Calculated properties

1. double perovskite Ba2ScTaO6 in Fm-3m: r2SCAN crystallographic density Dx 7.09 g/cm3, decomposition energy ΔEd (compound minus competing phases) -104 meV per atom, cohesive energy 6.79 eV/atom
2. tetragonal Ra2CeO4 in I4/mmm: r2SCAN crystallographic density Dx 7.81 g/cm3, decomposition energy ΔEd (compound minus competing phases) -7 meV per atom, cohesive energy 5.75 eV/atom
3. langasite-type Ca3Ga2Ge4O14: r2SCAN crystallographic density Dx 4.59 g/cm3, decomposition energy ΔEd (compound minus competing phases) 62 meV per atom, cohesive energy 5.21 eV/atom
4. Ta4Nb3C6 in R3: r2SCAN crystallographic density Dx 11.47 g/cm3, decomposition energy ΔEd (compound minus competing phases) 3 meV per atom, cohesive energy 8.15 eV/atom, total density of states (TDOS) at EF 0.37 per eV per atom
5. tetragonal LiGdSiO4 in P4_122: r2SCAN crystallographic density Dx 5.35 g/cm3, decomposition energy ΔEd (compound minus competing phases) 181 meV per atom, cohesive energy 6.13 eV/atom
6. tetragonal Zr2Sn2SbTe in P4/nmm: r2SCAN+rVV10 crystallographic density Dx 7.73 g/cm3, cohesive energy 4.75 eV/atom, total density of states (TDOS) at EF 0.211 per eV per atom
7. rhombohedral NaYTe2 in R-3m: r2SCAN+rVV10 crystallographic density Dx 4.89 g/cm3, cohesive energy 4.20 eV/atom
8. orthorhombic GeMo2O6 in Pbcn: r2SCAN crystallographic density Dx 6.46 g/cm3, cohesive energy 5.53 eV/atom
9. orthorhombic Ga2SbP in Pna2_1: r2SCAN+rVV10 crystallographic density Dx 5.09 g/cm3, decomposition energy ΔEd (compound minus competing phases) 39 meV per atom, cohesive energy 3.42 eV/atom
10. half-Heusler TiCoAs in F-43m: r2SCAN crystallographic density Dx 7.00 g/cm3, decomposition energy ΔEd (compound minus competing phases) -153 meV per atom, cohesive energy 4.95 eV/atom
11. β′-MoO3 in P2_1/c: r2SCAN+U+rVV10 crystallographic density Dx 4.69 g/cm3, decomposition energy ΔEd (compound minus competing phases) -46 meV per atom [measured: MoO3 (Pnma): density 4.696 g/cm³ (299 K)]
12. orthorhombic VCrB8 in Pmmm: r2SCAN crystallographic density Dx 4.14 g/cm3, decomposition energy ΔEd (compound minus competing phases) 79 meV per atom, cohesive energy 6.03 eV/atom, total density of states (TDOS) at EF 0.21 per eV per atom